Calculated properties

amorphous oxide of In and Zn in the atomic ratio 5:1, O atom (neighbours In at 2.10 Å (which has 5 O), In at 2.18 Å (5 O), In at 2.33 Å (6 O)), defect-free quenched model 1 in its rearranged, lower-energy state, convolved with a 1 eV broadening function, energy axis calibrated on the observed ZnO peak | r²SCAN with a full core hole (remark: not checked against measurements; a learned potential made the glass) | O K-edge absorption intensity at the top of peak 1 of 3 (as a cross section): 1.05 Mb | σ$_{peak}$ (O K-edge, 2nd of 3 peaks): 0.63 Mb | O K-edge absorption cross section at the 3rd of 3 peaks: 0.38 Mb
Pd impurity at the Σ5 (310)[001] symmetric tilt grain boundary in face-centered cubic Ir, solute swapped for an Ir atom 2.3 Å from the plane of the boundary, one per 0.94 nm² of boundary area | r2SCAN (remark: this method missed its lab check) | solute binding energy relative to a substitutional site in bulk Ir, negative if bound: 0.00 eV
adsorbed C$_2$H$_2$ on the Al/Cu-terminated (001) facet of the η2 phase of CuAl (lattice parameters a > c > b) | r²SCAN+rVV10//rev-vdW-DF2 (remark: the same calculation in rev-vdW-DF2 missed its lab check) | E$_{ads}$ (negative if bound): -2.07 eV | formation energy (reference species: CH$_4$(g), H$_2$(g)): 2.84 eV
amorphous GeSe, reaction Ge-Ge + NH3 → Ge-NH2 + H-Ge of one molecule with one Ge-Ge bond, at one 2.6 Å bond picked as typical, with the attacked Ge bonded to 3 Se and 1 Ge, and the leaving Ge to 2 Se and 1 Ge at angles of 94° and 103° to the bond | PBE0-D3(BJ) on r²SCAN+rVV10 geometries (remark: barely checked against measurements; a learned potential made the glass; probably about 0.2 eV too low, to judge by coupled cluster on molecules; the attacked bond doesn't fully break) | relative TS energy ΔE$_{TS}$ (w.r.t. the gas-phase reactant and guest-free glass): 2.40 eV
amorphous oxide of Ga and Zn in the atomic ratio 2:1, 96 O atoms, melt-quench model no. 8, without defects | r²SCAN with semicore states (remark: such values missed their lab check; a learned potential made the glass) | mean abs(C_Q) of O-17 over all sites: 4.84 MHz | average absolute ¹⁷O NQCC (C_Q) across the 87 sites bonded to 3 metal cations: 5.06 MHz | average absolute ¹⁷O NQCC (C_Q) across the 7 sites bonded to 4 metal cations: 2.54 MHz
InSb (F-43m) with Bi on 1.56% of the Sb sites (2.3×10²⁰ cm⁻³), periodic array of neutral dopants, at the undoped r2SCAN+rVV10 lattice, no spin-orbit coupling | TASK on r²SCAN geometries (remark: the same calculation in HSE06 missed its lab check) | computed ΔE$_g$ on doping (host-like band edges): -0.024 eV
θ-aluminium oxide, diffusion of interstitial hafnium, path: the lowest for long-range travel along one line, charge +2 | PBEsol (remark: depends on the cell's size; a rival form or path lies close; not checked against measurements) | lowest eigenvalue of the saddle-point elastic dipole tensor relative to the orientation-averaged ground state (positive for lattice expansion): -21.7 eV | second-largest eigenvalue of the migration dipole tensor P$_{sad}$ − ⟨P$_{gs}$⟩, ground state averaged over its orientations, positive sign for dilation: -13.0 eV | maximum eigenvalue of the elastic dipole difference P$_{saddle}$ − ⟨P$_{gs}$⟩, with ⟨ ⟩ the average over orientations (positive = expansive): 7.4 eV
amorphous 1:4:1 indium-gallium-zinc oxide, O atom (bonded to 1 Ga and 1 Zn; to 1 In, 1 Ga and 1 Zn without the defect; 1.43 Å from the defect) at interstitial H (charge -1; as a hydroxyl; nearest metals Zn at 2.4 Å, Ga at 2.5 Å, In at 2.6 Å, Zn at 2.7 Å and Zn at 2.7 Å) | r2SCAN (remark: not checked against measurements; a learned potential made the glass; it may ionize in a larger cell; metals trap two of the electrons, and in HSE06 such forms are almost never as stable as charge +1; without the cell's charged background, about 0.2 eV higher per unit of positive charge; with the core hole its sign may differ) | initial-state contribution to the O 1s binding energy shift from the average over O atoms in the defect-free film: -0.93 eV | O 1s binding energy shift in the initial-state approximation, relative to the same atom without the defect: -0.53 eV
the reaction CHNH* → CNH* + H* on Al-terminated D023-ZrAl3(110) | RPBE//rev-vdW-DF2 (remark: not checked against measurements) | reaction energy at infinite separation of the adsorbed species: 0.89 eV
amorphous oxide of In and Ga in the atomic ratio 1:5, Ga atom (with a share of the trapped electrons; neighbours O at 1.88, 1.97 and 1.99 Å; nearest metal Ga at 2.63 Å; 1.53 Å from the defect) at an O vacancy (charge 0; the missing O was bonded to 3 Ga; nearest metals Ga at 1.5 Å, Ga at 1.7 Å, Ga at 1.9 Å, Ga at 3.6 Å and Ga at 3.6 Å) | r2SCAN (remark: a learned potential made the glass) | increase in s-electron count within the atomic sphere relative to the same atom without the defect: 0.13
Si(100)-(2×1), with one H on each dimer atom, etch step I(g) → I (on its neighbour Si), with the surface's Si-Si (the named bond) parted, and Si-H formed (the first reaction of I• near the Si-Si dimer bond of (*Si)2(*SiH)SiI), 1.18 nm² cell | HSE06-D3(BJ)//r²SCAN+rVV10 (remark: this method missed its lab check on barriers; a barrierless path may exist; another bond may react more easily; semilocal DFT tends to lower or remove radicals' barriers; the etchant has already bound at the start; the saddle covers only part of the step; the saddle may be that of another motion) | E$_b$,rev: 0.32 eV
amorphous InGaZnO$_4$ slab bearing 6.9 OH per square nanometer of surface, gain peak (mostly the O-H stretch of hydrogen-bonded OH bonded to Mo) in the infrared difference spectrum (after less before, reacting groups only, field normal to the surface, 20 cm-1 line width) of the step O-MoO2Cl* + H2O → O-MoO2(OH)* + HCl (earlier: MoO2Cl2 binds at O-H and loses Cl as HCl), cell area 1.2 nm² | r²SCAN+rVV10 (remark: not checked against measurements; one small patch, and a learned potential made the glass; the product may have lower forms) | IR band strength gained per cell, quoted for a single line with the same peak height: 78 km/mol
unmodified cobalt (0001), ordered monolayer of the alkyne C12H5F17 (R-C≡CH → RCC* + ½ H2, R = 1H,1H,2H,2H-perfluorodecyl), 3.17 molecules per square nanometre, with 1 in the computational cell | rev-vdW-DF2 (remark: not checked against measurements) | energy change per molecule on reaction of the gas with the uncoated surface (negative if energy is released): -2.83 eV | area-normalized reaction energy with respect to the uncoated substrate and the vapor (negative values favorable): -9.0 eV/nm² | φ (uncoated substrate): 5.23 eV
amorphous oxide of Ga and Zn in the atomic ratio 5:1, Ga atom (neighbours O at 1.83, 1.84, 1.85 and 1.88 Å; nearest metal Ga at 2.96 Å; 2.44 Å from the defect) at interstitial H (charge +1; as a hydroxyl; nearest metals Ga at 2.4 Å, Ga at 2.4 Å, Ga at 2.8 Å, Zn at 2.9 Å and Ga at 3.0 Å) | r2SCAN (remark: such values missed their lab check; a learned potential made the glass) | C_Q(⁷¹Ga): -15.4 MHz | EFG tensor asymmetry: 0.64
H_i near the interfaces of the HfO$_2$/SiO$_2$/Si(001) stack, 2.8 Å into the amorphous SiO2 from interface 3, the second interface of SiO2 with HfO2, bonded to 1 O at charge +1, bonded to 1 Si at charge -1, Fermi level at the VBM of Si, against H2 molecules | HISS (remark: one site in one model; not checked against measurements) | formation energy for a defect charge of +1: -0.28 eV
single silver adatom at the B-type step edge, with its triangular microfacet, on osmium (0001) | r²SCAN+rVV10 | d$_{NN}$(Os) at the step foot: 2.75 Å | QTAIM charge at the foot of the step: 0.08 e | magnitude of the Hirshfeld spin moment at the step's foot: 0.00 Bohr magnetons
amorphous 1:1:2 indium-gallium-zinc oxide, O atom (bonded to 1 In and 3 Zn at 1.96 to 2.22 Å), melt-quench model no. 7, without defects | r²SCAN with semicore states (remark: such values missed their lab check; a learned potential made the glass) | oxygen-17 quadrupolar coupling C_Q: 2.52 MHz
AlInP$_2$ in P$\bar{4}$m2, C$_{In}$ | r2SCAN | Bader charge of the C atom in charge state +1: -1.01 e | Bader charge of the C atom in charge state 0: -1.49 e | Bader charge of the C atom in charge state -1: -1.76 e
NbOI$_2$-type NbOF$_2$ monolayer, in a form with the cell's two metals shifted opposite ways, on the polar form's lattice | r2SCAN (remark: not checked against measurements) | energy referenced to the polar configuration: -5.88 meV per 8-atom cell
initially bare cubic TaN(100), then modified (added O: 5.2 per nm²), recoil ejection of O from the surface, individual trajectory of oxygen recoiling perpendicularly outward from the very top of the slab, initial kinetic energy 8.864 eV, 2 O–Ta bonds to the surface, 0 K, 0.77 nm² cell | r²SCAN molecular dynamics | m(O) within the atomic spheres at t = 5.39 fs: 0.01 Bohr magnetons | m(O) within the atomic spheres at t = 11.87 fs: 0.35 Bohr magnetons | m(O) within the atomic spheres at t = 20.43 fs: 0.92 Bohr magnetons | m(O) within the atomic spheres at t = 29.12 fs: 1.07 Bohr magnetons | m(O) within the atomic spheres at t = 41.64 fs: 1.22 Bohr magnetons | m(O) within the atomic spheres at t = 58.81 fs: 1.30 Bohr magnetons
amorphous 2:1:3 indium-gallium-zinc oxide, O atom (bonded to 2 In and 2 Zn; 3.58 Å from the defect) at an O vacancy with one H 2.2 Å away (charge -1; as H on metal; the missing O was bonded to 1 Ga and 2 Zn; the metals nearest to the vacant site are In at 1.6 Å, In at 1.8 Å, Ga at 2.5 Å, Zn at 2.6 Å and Zn at 3.2 Å) | r2SCAN (remark: such values missed their lab check; a learned potential made the glass; the structure isn't a minimum in HSE06; metals trap two of the electrons, and in HSE06 such forms are almost never as stable as charge +1; includes a lasting rearrangement of the glass) | oxygen-17 quadrupolar coupling C_Q: 1.61 MHz | EFG tensor asymmetry: 0.31
[Ru(C$_2$H$_6$O$_7$P$_2$)(H$_2$O)$_4$] in water, octahedral, singlet, ligand bound by 2 phosphoryl O, protonated at alcohol O and phosphoryl O ×2; ligand, in any protonation state: 1-hydroxyethane-1,1-diphosphonate | B3LYP-D4/C-PCM with no outer waters | length of the O–H bond to the most positive H atom: 0.973 Å | vibrational zero-point energy: 551.1 kJ mol⁻¹ | co-ordination number of the ruthenium centre: 6
CH$_3$CH$_2$I* → C$_2$H$_5$* + I* on Ru(0001) at a TMM precoverage of 2.9 nm⁻², 1.02 nm² cell, tmm: trimethylenemethane | harmonic transition-state theory on optB88-vdW//rev-vdW-DF2 (remark: the same calculation in rev-vdW-DF2 missed its lab check on clean surfaces' barriers) | 200 °C forward rate constant, log10(k/s⁻¹): 0.1 | 300 °C forward rate constant, log10(k/s⁻¹): 2.1 | 400 °C forward rate constant, log10(k/s⁻¹): 3.5 | 300 °C reverse rate constant per site at unit coverages, log10(k/s⁻¹): -7.8 | log10 of the unblocked reaction probability per gas-surface encounter at 300 °C (no blocking by the layer): -10.4
COOH adsorbed on Rh(111) precovered with 3.0 PF3 per nm², 1.01 nm² cell | RPBE//rev-vdW-DF2 (remark: the same calculation in rev-vdW-DF2 missed its lab check on clean surfaces) | formation energy w.r.t. H$_2$O(g) + CH$_4$(g) + H$_2$(g): 2.04 eV | change in adsorption energy relative to the clean surface (positive = weaker binding): 0.03 eV
amorphous oxide of In and Ga in the atomic ratio 1:1, O atom (bonded to 3 In and 1 Ga at 1.89 to 2.37 Å), melt-quench model no. 8, without defects | r²SCAN with semicore states (remark: such values missed their lab check; a learned potential made the glass) | oxygen-17 quadrupolar coupling C_Q: -2.31 MHz
Si-terminated CoSi$_2$(111) with 6.1 Si per nm² preadsorbed plus adsorbed atomic H, surface cell area 1.49 nm² | optB88-vdW//rev-vdW-DF2 (remark: the same calculation in rev-vdW-DF2 missed its lab check on clean surfaces; the surface itself rearranges; the clean surface's cell may differ in width) | change in adsorption energy relative to the clean surface (positive = weaker binding): -0.24 eV
gaseous GeCl2I2, name: dichlorodiiodogermane | binary-encounter-Bethe (BEB) theory on G0W0 levels//ωB97X-D3(BJ) (remark: not checked against measurements) | Maxwellian EII rate coefficient at kT_e = 2 eV: 6.8e-16 m³/s | Maxwellian EII rate coefficient at kT_e = 3 eV: 5.6e-15 m³/s | Maxwellian EII rate coefficient at kT_e = 5 eV: 3.5e-14 m³/s | Maxwellian EII rate coefficient at kT_e = 10 eV: 1.7e-13 m³/s
Ti diffusion along the coincidence interface of Ru(0001) with Ta-terminated WC-type TaN(0001), 16:13 supercell match, relative rotation 13.9°, with the strain (2.2% and 2.2%) applied to TaN | RPBE (remark: the same calculation in r2SCAN missed its lab check; an idealized interface) | E$_m$ of the Ti–vacancy complex on Ru sites, ∥ [2$\bar{1}$$\bar{1}$0]: 2.17 eV | E$_m$ of the Ti–vacancy complex on Ru sites, ∥ [01$\bar{1}$0]: 2.17 eV
Ga$_2$O$_3$ with an amorphous structure, H atom (neighbours Ga at 1.52 Å (which has 4 O); nearest O at 2.35 and 2.52 Å) at an O vacancy with one H 2.5 Å away (charge 0; as H on metal; the missing O was bonded to 3 Ga; the metals nearest to the vacant site are Ga at 1.8 Å, Ga at 1.8 Å, Ga at 2.5 Å, Ga at 3.1 Å and Ga at 3.4 Å) | HSE06 on r²SCAN geometries (remark: a learned potential made the glass; this form is never the stable one in HSE06) | s-like net spin within the atom's PAW radius: 0.007 electrons
monoclinic zirconium oxide, Pd$_{Zr}$, μ$_{tot}$(q = +2) = 2 μB, μ$_{tot}$(q = +1) = 1 μB, q = +2 in a metastable atomic configuration | DD-r²SCAN (remark: the same atoms are lower as another defect) | mass-weighted structural difference ΔQ = (Σ m$_i$ ΔR_i²)^½ between charge states +2 and +1: 2.66 amu^½ Å | maximum displacement of any atom between the q = +2 and q = +1 geometries: 0.16 Å
N diffusion along the coincidence interface of Cu(111) with N-terminated wurtzite AlN(000-1), 13:9 supercell match, relative rotation 13.9°, with the strain (-2.2% and -2.2%) applied to AlN | PBEsol (remark: the same calculation in r2SCAN missed its lab check; an idealized interface; the cell's two interfaces act on each other across the thin layer) | E$_m$(N_i) along [$\bar{1}$01]: 0.60 eV | E$_m$(N_i) along [1$\bar{2}$1]: 0.60 eV
Ge on Si's site near the interface of pseudomorphic Si0.75Ge0.25 on Si(001), site with 4 bonded Si neighbours, 0.7 Å into Si from interface 1 | HSE06 (remark: one site in one model) | total spin magnetization in charge state 0: 0.00 Bohr magnetons | distance from the Ge atom to its nearest bonded neighbor, Si, in the 0 charge state: 2.391 Å | intrinsic atomic orbital (IAO) partial charge of Ge in charge state 0: -0.09 e